Simulation summary

IrAl (CsCl prototype), Σ3 (112)[1-10] symmetric tilt grain boundary, W on Ir site, one solute per 0.88 nm² of GB, occupying the Ir site that is most compressed by DFT (r2SCAN) (remark: not checked against measurements) → segregation energy E_seg (zero: solute substituting in bulk IrAl, negative: bound) 0.28 eV
Ir substituting for Al at the coincidence interface of IrAl(110) with Ta-terminated WC-type TaN(0001), one antisite atom per 1.14 nm², matched at 9:16 surface cells, rotated by 5.9°, TaN strained by -0.4% and -4.2% by DFT-PBEsol (remark: not checked against measurements; an idealized interface, with no sites tried inside the TaN) → segregation energy at the most stable site, relative to a substitutional site in bulk IrAl (negative = favorable segregation) -2.38 eV
S substituting for Al at the metastable form of the coincidence interface of IrAl(110) with O-terminated α-quartz SiO2(0001), one solute atom per 1.27 nm², matched at 10:6 surface cells, rotated by 0°, SiO2 strained by 1.4% and -0.6% by DFT-PBEsol (remark: not checked against measurements; an idealized interface, with no sites tried inside the SiO2; the partner has distorted; the clean interface may be only metastable; the solute relaxes over 1 Å off that site) → segregation energy at the most stable site, relative to a substitutional site in bulk IrAl (negative = favorable segregation) -2.74 eV